Task: estimate the RPBE result for an ordered alloy with Os on 1 of 16 Mo sites in Mo [Im-3m] (neutral Mo15Os cell of symmetry Pm-3m, in tension along [100], other stresses relaxed).
Answer: true tensile stress (at 1% tensile strain) 3.33 GPa, true tensile stress (at 2.5% tensile strain) 8.08 GPa, true tensile stress (at 5% tensile strain) 15.0 GPa, true tensile stress (at 7.5% tensile strain) 20.1 GPa, true tensile stress (at 10% tensile strain) 23.3 GPa and true tensile stress (at 11.2% tensile strain) 24.0 GPa

Q: What does r2SCAN give for hexagonal Si$_{2}$Ti [P6$_{2}$22] (C40-type, [0001] tensile loading, transverse and shear stresses relaxed) (remark: past the first instability in r2SCAN)?
A: The true tensile stress (at 12.5% tensile strain) is 31.7 GPa, the true tensile stress (at 15% tensile strain) is 34.1 GPa, the true tensile stress (at 17.5% tensile strain) is 35.3 GPa, the true tensile stress (at 20% tensile strain) is 35.5 GPa, the true tensile stress (at 22.5% tensile strain) is 35.0 GPa and the true tensile stress (at 25% tensile strain) is 33.6 GPa.

Task: estimate the PBEsol result for PtAl2 [Fm-3m] (fluorite-type structure, under a constant hydrostatic tension of 2 GPa, in tension along [100], other stresses relaxed, stress and strain counted from the hydrostatic state).
Answer: true tensile stress (at 1% tensile strain) 0.91 GPa, true tensile stress (at 2.5% tensile strain) 2.17 GPa, true tensile stress (at 5% tensile strain) 4.16 GPa and true tensile stress (at 7.5% tensile strain) 6.01 GPa

Task: estimate the r2SCAN result for tetragonal Al$_{3}$Nb [I4/mmm] (D0₂₂ structure, uniaxial strain normal to (110), lateral dimensions fixed).
Answer: true tensile stress (at 1.2% tensile strain) 3.80 GPa, true tensile stress (at 3% tensile strain) 8.76 GPa, true tensile stress (at 6% tensile strain) 15.4 GPa, true tensile stress (at 9% tensile strain) 20.3 GPa, true tensile stress (at 12% tensile strain) 23.8 GPa and true tensile stress (at 15% tensile strain) 26.2 GPa